Simulation summary

Formula; Space group; Case; Functional; Result
wurtzite InN; P63mc, #186; -; the study of doping limits (r2SCAN, against HSE06's band edges); "n-type doping limit below the conduction band minimum -2.95 eV; p-type doping limit above the VBM 0.18 eV; higher of the two doping limits, each measured into the gap from its band edge 0.18 eV"
rhombohedral La4Ir2Te; R-3m, #166; (0001) face; r2SCAN+D4; surface formation energy 0.35 J/m2